First-principles data

Formula & Symmetry & System & Theory & Remark & Magnetization M [μB per atom] \\
\hline
M-type GdTaO$_{4}$ & - & (110) slab, 9.6 Å thick & HSE & - & 1.17 \\
Hf5Co4Zn & P4/mmm & (110) surface, 6.7 Å film & GGA-PBEsol & - & 0.00 \\
Zr$_{5}$MnSb$_{2}$ & I4/mcm, No. 140 & (101) slab, 12.2 Å thick & MS-PBEl & doubtful & 0.13 \\
TiAgIn & - & (11-20) film, about 9 Å thick, with Mg for the outermost Ag & GGA-PBEsol & - & 0.14 \\
CeNi$_{2}$Ge$_{2}$ & I4/mmm, No. 139 & - & GGA-PBEsol & - & 0.00 \\
Ti$_{3}$Ru & Fm$\bar{3}$m, No. 225 & (110) slab, 6.6 Å thick & HSE & - & 0.82 \\
RuCo$_{2}$Rh$_{6}$ & Immm, No. 71 & - & TM & - & 0.23 \\
Co$_{2}$CuAl$_{3}$ & P4/mmm, No. 123 & (110) slab, 10.0 Å thick & SOGGA & - & 0.12 \\
ScVO$_{3}$ & R$\bar{3}$, No. 148 & - & AM05 & - & 0.40 \\
Ti$_{4}$Fe$_{5}$Ga & P4/mmm, No. 123 & (110) slab, 4.1 Å thick & r²SCAN & doubtful & 0.54 \\
GdAlH$_{6}$ & R$\bar{3}$m, No. 166 & - & GGA-PBEsol & - & 0.87 \\
Hf$_{3}$Ir$_{3}$Co$_{3}$AlIn$_{2}$ & Imm2, No. 44 & - & HISS & - & 0.25 \\
FePt2Au & R-3m & (11-20) surface, 6.9 Å film & HSE & - & 1.02 \\
Sc2Mn2PbSi & Imma & - & HSE & - & 1.29 \\
Ti3Co2Cu & P4/mmm & - & GGA-PBEsol & - & 0.00 \\
TaCo2Te3 & P21/m & - & vdW-DF & - & 0.33 \\